crystal  case  method  remark  result
amorphous In-Ga oxide (In:Ga = 1:1)  Ga atom (neighbours O at 1.81, 1.83, 1.84 and 1.89 Å; nearest metal In at 2.97 Å; 2.3 Å from the defect) at an O vacancy (charge +2; the missing O was bonded to 1 In and 2 Ga; nearest metals Ga at 2.2 Å, Ga at 2.3 Å, In at 2.5 Å, Ga at 2.8 Å and Ga at 3.6 Å)  HSE06 on r2SCAN geometries  such values missed their lab check; a learned potential made the glass  ⁷¹Ga quadrupole coupling C_Q (eQV_zz/h) -21.8 MHz; quadrupole asymmetry parameter η 0.81
am-InGaZnO$_4$  Ga atom (bonded to 5 O; to 4 O without the defect; 3.21 Å from the defect) at an O vacancy with one H 2.6 Å away (charge -1; as H on metal; the missing O was bonded to 1 In, 1 Ga and 1 Zn; the metals nearest to the vacant site are In at 1.5 Å, Ga at 1.6 Å, Ga at 2.6 Å, Ga at 3.5 Å and Ga at 3.6 Å)  HSE06 on r2SCAN geometries  such values missed their lab check; a learned potential made the glass; the structure isn't a minimum in HSE06; metals trap two of the electrons, and in HSE06 such forms are almost never as stable as charge +1  ⁷¹Ga quadrupole coupling C_Q (eQV_zz/h) 13.1 MHz
amorphous In-Ga-Zn-O (In:Ga:Zn = 1:4:1)  Ga atom (bonded to 5 O; 3.91 Å from the defect) at an O vacancy (charge 0; the missing O was bonded to 3 Ga; nearest metals Ga at 1.5 Å, Ga at 1.6 Å, Ga at 2.6 Å, Ga at 3.5 Å and Zn at 3.5 Å)  HSE06 on r2SCAN geometries  such values missed their lab check; a learned potential made the glass  ⁷¹Ga quadrupole coupling C_Q (eQV_zz/h) 22.1 MHz
amorphous Ga-Zn-O with Ga:Zn = 5:1  Ga atom (bonded to 5 O; 3.01 Å from the defect) at an O vacancy holding two H (charge 0; as two H on metals; the missing O was bonded to 3 Ga; nearest metals Ga at 1.9 Å, Ga at 2.1 Å, Ga at 2.6 Å, Ga at 3.0 Å and Ga at 3.4 Å)  DFT (r2SCAN)  such values missed their lab check; a learned potential made the glass  ⁷¹Ga quadrupole coupling C_Q (eQV_zz/h) 25.5 MHz; quadrupole asymmetry parameter η 0.28
amorphous In-Ga-Zn-O (In:Ga:Zn = 1:3:6)  Ga atom (bonded to 4 O; 3.09 Å from the defect) at interstitial H (charge +1; as a hydroxyl; nearest metals Zn at 2.3 Å, Ga at 2.5 Å, Ga at 2.6 Å, Zn at 2.7 Å and Ga at 3.1 Å)  LAK on r2SCAN geometries  such values missed their lab check; a learned potential made the glass  ⁷¹Ga quadrupole coupling C_Q (eQV_zz/h) 15.9 MHz
amorphous Ga-Zn oxide (Ga:Zn = 1:2)  Ga atom (bonded to 4 O; 3.39 Å from the defect) at an O vacancy (charge 0; the missing O was bonded to 1 Ga and 3 Zn; nearest metals Ga at 1.4 Å, Zn at 2.0 Å, Zn at 2.4 Å, Zn at 2.5 Å and Ga at 3.4 Å)  HSE06 on r2SCAN geometries  such values missed their lab check; a learned potential made the glass; includes a lasting rearrangement of the glass  ⁷¹Ga quadrupole coupling C_Q (eQV_zz/h) 8.2 MHz
amorphous In-Ga-Zn-O (In:Ga:Zn = 1:1:2)  Ga atom (bonded to 4 O at 1.80 to 1.91 Å), undefected host, quenched structure no. 7  HSE06 on r2SCAN geometries  such values missed their lab check; a learned potential made the glass; the sign means little, as η is near 1  ⁷¹Ga quadrupole coupling C_Q (eQV_zz/h) -19.6 MHz
amorphous Ga-Zn-O with Ga:Zn = 2:1  Ga atom (bonded to 4 O at 1.82 to 1.93 Å), undefected host, quenched structure no. 6  HSE06 on r2SCAN geometries  such values missed their lab check; a learned potential made the glass  ⁷¹Ga quadrupole coupling C_Q (eQV_zz/h) -21.8 MHz